Calculations on interstitial H in KGa3O5 (space group Pna21) with derived from HSE06, and from the study of a defect (r²SCAN, against HSE06's band edges) yield an E$_{form}$(H⁺) at the H donor level of 1.36 eV.
With derived from HSE06, and from the study of a defect (r²SCAN, against HSE06's band edges), we obtain for hydrogen at an interstitial site (H$_\text{i}$) in BaTa$_2$O$_6$ (space group #55) an E$_{form}$(H⁺) at the H donor level of 1.79 eV.
Calculations on hydrogen at an interstitial site (H$_\text{i}$) in cubic Na$_2$WO$_4$ with derived from HSE06, and from the study of a defect (r²SCAN, against HSE06's band edges) yield an E$_{form}$(H⁺) at the H donor level of 2.33 eV.
Calculations on hydrogen at an interstitial site (H$_\text{i}$) in LiGaZrSn$_2$Ta$_2$O$_{13}$ (space group #20) with derived from HSE06, and from the study of a defect (r²SCAN, against HSE06's band edges) yield an E$_{form}$(H⁺) at the H donor level of 1.67 eV.
With derived from HSE06, and from the study of a defect (r²SCAN, against HSE06's band edges, with one trapped carrier's self-interaction removed), and from the study of a defect (r²SCAN, against HSE06's band edges), we obtain for interstitial H in Zn2TiO4 (space group R-3) an E$_{form}$(H⁺) at the H donor level of 1.70 eV.
Calculations on hydrogen at an interstitial site (H$_\text{i}$) in scheelite-type HfGeO$_4$ with derived from HSE06, and from the study of a defect (r²SCAN, against HSE06's band edges) yield an E$_{form}$(H⁺) at the H donor level of 2.70 eV.
With derived from HSE06, and from the study of a defect (r²SCAN, against HSE06's band edges), we obtain for hydrogen at an interstitial site (H$_\text{i}$) in BaTm$_2$O$_4$ (space group #174) (remark: 4f levels left out) an E$_{form}$(H⁺) at the H donor level of 1.61 eV.
Calculations on hydrogen at an interstitial site (H$_\text{i}$) in RbGa$_3$O$_5$ (space group #167) with derived from HSE06, and from a hydrogen-like model (on r²SCAN's band mass), and from the study of a defect (r²SCAN, against HSE06's band edges) yield an E$_{form}$(H⁺) at the H donor level of 2.32 eV.
Calculations on hydrogen at an interstitial site (H$_\text{i}$) in Ba$_2$Bi$_2$O$_5$ (space group #14) with derived from HSE06, and from the study of a defect (r²SCAN, against HSE06's band edges, with one trapped carrier's self-interaction removed), and from the study of a defect (r²SCAN, against HSE06's band edges) yield an E$_{form}$(H⁺) at the H donor level of 1.15 eV.
With derived from HSE06, and from the study of a defect (r²SCAN, against HSE06's band edges), we obtain for hydrogen at an interstitial site (H$_\text{i}$) in LaAuO$_2$ (space group #166) an E$_{form}$(H⁺) at the H donor level of 1.86 eV.
Calculations on hydrogen at an interstitial site (H$_\text{i}$) in Nd$_2$Be$_2$O$_5$ (space group #15) with derived from HSE06, and from the study of a defect (r²SCAN, against HSE06's band edges) (remark: 4f levels left out) yield an E$_{form}$(H⁺) at the H donor level of 1.60 eV.
With derived from HSE06, and from the study of a defect (r²SCAN, against HSE06's band edges), we obtain for hydrogen at an interstitial site (H$_\text{i}$) in TiSi$_5$O$_{12}$ (space group #5) an E$_{form}$(H⁺) at the H donor level of 2.24 eV.
With derived from HSE06, and from the study of a defect (r²SCAN, against HSE06's band edges), we obtain for hydrogen at an interstitial site (H$_\text{i}$) in KLa$_2$AuO$_4$ (space group #164) an E$_{form}$(H⁺) at the H donor level of 1.58 eV.
Calculations on hydrogen at an interstitial site (H$_\text{i}$) in inverse spinel MgGa$_2$O$_4$ (space group #74) with derived from HSE06, and from the study of a defect (r²SCAN, against HSE06's band edges) yield an E$_{form}$(H⁺) at the H donor level of 2.49 eV.
Calculations on hydrogen at an interstitial site (H$_\text{i}$) in BaTi$_3$O$_7$ (space group #11) with derived from HSE06, and from the study of a defect (r²SCAN, against HSE06's band edges, with one trapped carrier's self-interaction removed), and from the study of a defect (r²SCAN, against HSE06's band edges) yield an E$_{form}$(H⁺) at the H donor level of 1.37 eV.
Calculations on interstitial H in Y3TaO7 (space group C2221) with derived from HSE06, and from the study of a defect (r²SCAN, against HSE06's band edges) yield an E$_{form}$(H⁺) at the H donor level of 1.45 eV.
Calculations on hydrogen at an interstitial site (H$_\text{i}$) in Ca$_3$Ga$_3$Ge$_2$TaO$_{14}$ (space group #150) with derived from HSE06, and from the study of a defect (r²SCAN, against HSE06's band edges) yield an E$_{form}$(H⁺) at the H donor level of 1.56 eV.
Calculations on hydrogen at an interstitial site (H$_\text{i}$) in pyrochlore-type In$_2$Si$_2$O$_7$ with derived from HSE06, and from a hydrogen-like model (on r²SCAN's band mass), and from the study of a defect (r²SCAN, against HSE06's band edges) yield an E$_{form}$(H⁺) at the H donor level of 2.55 eV.
Calculations on hydrogen at an interstitial site (H$_\text{i}$) in Ba$_5$V$_3$O$_{12}$F (space group #176) with derived from HSE06, and from the study of a defect (r²SCAN, against HSE06's band edges) yield an E$_{form}$(H⁺) at the H donor level of 1.74 eV.
With derived from HSE06, and from the study of a defect (r²SCAN, against HSE06's band edges, with one trapped carrier's self-interaction removed), and from the study of a defect (r²SCAN, against HSE06's band edges), we obtain for hydrogen at an interstitial site (H$_\text{i}$) in ordered Hf$_{0.5}$Ti$_{0.5}$O$_2$ (space group #15) an E$_{form}$(H⁺) at the H donor level of 2.03 eV.
With derived from HSE06, and from the study of a defect (r²SCAN, against HSE06's band edges), we obtain for hydrogen at an interstitial site (H$_\text{i}$) in SrSi$_3$O$_7$ (space group #4) an E$_{form}$(H⁺) at the H donor level of 1.83 eV.
Calculations on interstitial H in Y3AlO6 (space group Cmc21) with derived from HSE06, and from the study of a defect (r²SCAN, against HSE06's band edges) yield an E$_{form}$(H⁺) at the H donor level of 1.85 eV.